DFT results

## t-ZrO2 (112) slab in vacuum (P42/nmc, 8 cation layers), indexing cell 3.6 Å × 3.6 Å × 5.2 Å, NH3 uptake of 1 per 37 Å² per side
one-shot HSE06 on r2SCAN+rVV10 orbitals and geometries results
remark: this method missed its lab check; it may have no barrier to the lower form; sensitive to the arrangement of H; only metastable; the k-mesh can miss a band edge
E_vac − E_VBM(bulk) on the side with the higher vacuum level: 8.13 eV
bulk-referenced ionization potential on the side with the lower vacuum level: 7.99 eV

## t-Hf0.5Zr0.5O2 (101) slab in vacuum (P42/nmc, 5 cation layers), (hkl) in the 3.6 × 3.6 × 5.2 Å cell setting, Hf/Zr ordered in alternate planes, in-plane ε_xx = ε_yy = +3%, no adsorbates
one-shot HSE06 on r2SCAN+rVV10 orbitals and geometries results
remark: this method missed its lab check; it may have no barrier to the lower form; only metastable; the k-mesh can miss a band edge
ionization energy from the bulk VBM at the positive polar surface: 8.06 eV
bulk-based ionization potential (IP) of the negative polar face: 8.17 eV